Simulation summary

crystal	symmetry	functional	mean Bader charge (La) [e]	mean Bader charge (Mg) [e]	mean Bader charge (Ni) [e]
LaMg5Ni2	Immm	DFT (r2SCAN)	1.32	1.14	-3.50